Calculated properties

According to r2SCAN, La$_2$Ni$_2$Sn (C2/c) has a lanthanum 5d density of states at the Fermi energy per eV per lanthanum atom of 0.62, a lanthanum 4f density of states at the Fermi energy per eV per lanthanum atom of 0.071, a nickel 3d density of states at the Fermi energy per eV per nickel atom of 0.45, a tin 5s density of states at the Fermi energy per eV per tin atom of 0.033 and a tin 5p density of states at the Fermi energy per eV per tin atom of 0.34.
At the r2SCAN level, SrPdPtSn2 (I-4m2) shows a strontium 4d density of states at the Fermi energy per eV per strontium atom of 0.47, a palladium 4d density of states at the Fermi energy per eV per palladium atom of 0.29, a platinum 5d density of states at the Fermi energy per eV per platinum atom of 0.36, a tin 5s density of states at the Fermi energy per eV per tin atom of 0.060 and a tin 5p density of states at the Fermi energy per eV per tin atom of 0.50.
At the r2SCAN level, C$_4$CuSc$_6$ (Cmcm) shows a scandium 3d density of states at the Fermi energy per eV per scandium atom of 0.30, a copper 3d density of states at the Fermi energy per eV per copper atom of 0.10 and a carbon 2p density of states at the Fermi energy per eV per carbon atom of 0.13.
At the r2SCAN level, SrMgAgZn2 (Imm2) shows a strontium 4d density of states at the Fermi energy per eV per strontium atom of 0.97, a silver 4d density of states at the Fermi energy per eV per silver atom of 0.034 and a zinc 3d density of states at the Fermi energy per eV per zinc atom of 0.006.
According to r2SCAN, Zr5Ru6Ga (Immm) has a zirconium 4d density of states at the Fermi energy per eV per zirconium atom of 0.15, a ruthenium 4d density of states at the Fermi energy per eV per ruthenium atom of 0.15, a gallium 4s density of states at the Fermi energy per eV per gallium atom of 0.032 and a gallium 4p density of states at the Fermi energy per eV per gallium atom of 0.18.
According to r²SCAN+U, AgAuNi$_2$O$_4$ (P-6m2) has a silver 4d density of states at the Fermi energy per eV per silver atom of 0.18, a nickel 3d density of states at the Fermi energy per eV per nickel atom of 0.38, a gold 5d density of states at the Fermi energy per eV per gold atom of 0.46 and an oxygen 2p density of states at the Fermi energy per eV per oxygen atom of 0.46.
According to r2SCAN, HfNbCu2Sn4 (P4mm) has a hafnium 5d density of states at the Fermi energy per eV per hafnium atom of 0.47, a niobium 4d density of states at the Fermi energy per eV per niobium atom of 0.70, a copper 3d density of states at the Fermi energy per eV per copper atom of 0.049, a tin 5s density of states at the Fermi energy per eV per tin atom of 0.009 and a tin 5p density of states at the Fermi energy per eV per tin atom of 0.11.
At the r2SCAN level, Mg$_4$Pt$_3$Rh (I4/mmm) shows a rhodium 4d density of states at the Fermi energy per eV per rhodium atom of 0.17 and a platinum 5d density of states at the Fermi energy per eV per platinum atom of 0.13.